Computed values

| Compound | Space group | System | Theory | Calculated energy gap [eV] | measured |
|---|---|---|---|---|---|
| magnesium chloride MgCl2 | R-3m, rhombohedral | lattice parameters set to FeCl2 values | LDA | 6.08 | unstrained MgCl2 (R-3m): band gap 9.2 eV |
| strontium palladium tungsten oxide Sr2PdWO6 | Fm-3m, cubic | - | PBEsol | 0.00 | - |
| cadmium mercury zinc telluride CdHgZn2Te4 | P3m1, trigonal | - | PBE | 0.37 | - |
| yttrium tantalum niobium oxide Y2TaNbO8 | P-4m2, tetragonal | ε_biax = -1.5% in the (100) plane | revPBE | 2.03 | - |
| AsCIn2K | P4mm, tetragonal | - | r2SCAN | 0.00 | - |
| VAsCl | Amm2 | - | LDA | 0.00 | - |
| NaCl-type CdTe | - | ε_biax = +1% in the (001) plane | PBE | 0.00 | unstrained CdTe (F-43m): band gap 1.5 eV (bulk) |
| Sn4Ge3Si5 | Cm | +1% biaxial strain in the (100) plane | PBE | 0.00 | - |